First-principles data

Formula, Symmetry, Functional, ΔHf [eV per atom]
Y6O8(O2), "C2/m, No. 12", r²SCAN, -3.59
BaAlSn3, "I4mm, No. 107", r²SCAN, -0.36